Calculated properties

## ordered Hf0.5Zr2.5In2(110) surface (P4/mmm, No. 123), 8.8 Å film
HSE06 results
work function: 3.92 eV

## In1 Li1 Mg2 Se4 (Ama2, No. 40)
r²SCAN results
volume: 26.2 Å³/atom

## La1 Mn1 N1 Si1 (P4/nmm, No. 129), substitutional iron on the manganese site (FeMn), 1 in 8
PET-OMat-S (machine-learned potential) results
substitution energy: -0.04 eV

## Al1 Mn6 Sn5 Zr1 (P-6m2, No. 187), substitutional antimony on the tin site (SbSn) (site 2 of 4), 6.67% Sb
PBEsol+DMFT results
largest lasting moment of a d shell in the paramagnet: 2.205 μB
largest instantaneous moment of a d shell: 2.788 μB